a free-standing (001) film of 6 cation layers cut from monoclinic (P21/c) HfO2, 2×1 cell, bare, doped with 1 Ta for Hf and 1 N for O per 53 Å² cell, dopants in the outermost cation layer / r2SCAN on r2SCAN+rVV10 geometries (remark: not checked against measurements) / dissolution energy of monoclinic TaON in the host, releasing monoclinic HfO2: -0.120 eV per Ta / change in vacuum-level discontinuity on dopant incorporation (surface near the dopants minus remote surface): -0.41 eV